{"formula": "BiDyO₄", "sg": "I4₁/a", "xc": "HSE06", "average volume per atom [Å³ per atom]": 13.1}